First-principles data

[HSE06] monoclinic O₂Zr, Tc-on-Zr substitution, charge +1, spin 1, about C1 symmetry, nucleus: Zr with 7 O at 2.04 to 2.28 Å, 3.43 Å from the atom with the most spin (remark: hardly checked against measurements for such a metal; the isotropic part lacks core polarization): axial ⁹¹Zr hyperfine coupling b (A∥ = a + 2b) = -0.75 MHz
[r2SCAN on HSE06 geometries] HfZrO4 in Pc, Al on Zr's site next to Al on Zr's site, polar orthorhombic phase, Hf and Zr in alternate (001) planes, charge -1, spin 1/2, about C1 symmetry, nucleus: Zr with 7 O at 2.04 to 2.32 Å, 3.55 Å from the atom with the most spin (remark: this charge is never the stable one; the isotropic part lacks core polarization; in a test radical the isotropic part was over 25% off the all-electron value): axial ⁹¹Zr hyperfine coupling b (A∥ = a + 2b) = -0.55 MHz